Calculated properties

low-density non-crystalline InGaZnO4 (mass density 4.75 g/cm³), O atom (neighbours Ga at 1.84 Å (which has 3 O), In at 2.12 Å (5 O), In at 2.13 Å (6 O); 2.94 Å from the defect) at an O vacancy (charge 0; the missing O was bonded to 2 Ga and 1 Zn; nearest metals Zn at 1.3 Å, Ga at 1.6 Å, Ga at 1.7 Å, Ga at 3.5 Å and In at 3.8 Å), 1 eV line broadening, absolute energy scale set by the measured peak of ZnO | r²SCAN with a full core hole (remark: such values missed their lab check; a learned potential made the glass) | O K-edge absorption onset at a cross section of 0.25 Mb 531.68 eV | center of mass of the O K-edge XAS spectrum between 528 and 548 eV 538.42 eV | O K-edge NEXAFS peak position (1st of 3) 533.8 eV | energy position of oxygen K-edge XANES peak 2 of 3 536.4 eV | position of the 3rd of 3 oxygen K-edge X-ray absorption peaks 538.3 eV